First-principles data

We ran r2SCAN+rVV10 on a surface F atom (bonded to 2 Al; 1.3 Å below the surface's top heavy atom; one of 2 alike) of F/a-Al2O3 at 7.2 F atoms nm⁻² (remark: one small patch, and a learned potential made the glass; the surface is metastable, as it has a lower form) and found that its min. F-Al bond distance is 1.78 angstrom and its longest F-Al bond distance is 1.84 angstrom.